We ran DFT (r2SCAN) on an O vacancy with added 2 H near the interface of amorphous La2O3 on amorphous SiO2 (1.8 Å into the amorphous La2O3 from interface 1) (remark: one site in one model; a metastable level in HSE06; includes a wider rearrangement of the stack; the same calculation in HSE06 missed its lab check) and found that its thermodynamic charge-state transition energy (+2/+1) measured from the valence band top of amorphous La2O3 is 3.25 eV and its thermodynamic charge-state transition energy (+1/0) measured from the valence band top of amorphous La2O3 is 1.96 eV.